[DFT (r2SCAN)] Sr₆As₃I₂Cl in C2/m: mean distance from Cl to its 6 nearest neighbours = 3.429 Å, mean distance from I to its 6 nearest neighbours = 3.497 Å
[hybrid DFT (HSE06)] ordered Cs₀.₂Rb₀.₈I₀.₈Cl₀.₂ in Immm: mean distance from Cl to its 6 nearest neighbours = 3.558 Å
[hybrid DFT (HSE06)] Rb₃I₂Cl in Cmcm: mean distance from Cl to its 6 nearest neighbours = 3.480 Å
[DFT (r2SCAN)] Cs₃Rb₃H₃Br₂Cl in Cm: mean distance from Cl to its 6 nearest neighbours = 3.396 Å, mean distance from Br to its 6 nearest neighbours = 3.487 Å